Crystal	Space group	Method	Largest atomic moment [μB]	Magnetisation [T]	Size of the spin polarisation at Fermi level [%]	Lead of parallel spins over the best other order [meV per magnetic atom]
Cr2BaP2	#139	r²SCAN+rVV10	2.75	0.00	0.0	-126